We ran r2SCAN molecular dynamics on one impact of a neutral 25 eV Ar atom on (101) surface of α-cristobalite (SiO2) with 4.9 F nm⁻² (target at 0 K, bombarded at normal incidence, line of incidence 0.67 Å from F (0.9 Å above the surface) and 1.21 Å from Si (0.6 Å deep), depth zero at the highest host atom, negative on the vacuum side) (remark: one trajectory, not a mean) and found that its distance from the projectile to the nearest atom at 54.7 fs is 2.12 angstrom, its distance from the projectile to the nearest atom at 102.6 fs is 2.45 angstrom, its distance from the projectile to the nearest atom at 122.7 fs is 2.36 angstrom, its distance from the projectile to the nearest atom at 141.4 fs is 2.82 angstrom and its distance from the projectile to the nearest atom at 177.4 fs is 3.70 angstrom.

When Ca_Y–Zr_Y in bixbyite O3Y2 (charge +1, spin 1/2, on the Y site with 6 O at a mean 2.28 Å and the Y site with 6 O at a mean 2.28 Å, about C1 symmetry, nucleus: Zr with 6 O at 2.07 to 2.22 Å, part of the defect, 5.59 Å from the atom with the most spin) is calculated with hybrid DFT (HSE06), the ⁹¹Zr nuclear quadrupole coupling constant (NQCC) is 26.3 MHz, the EFG asymmetry (V_xx − V_yy)/V_zz is 0.51 and the integrated spin magnetization in the atom's Voronoi volume is 0.000 electrons.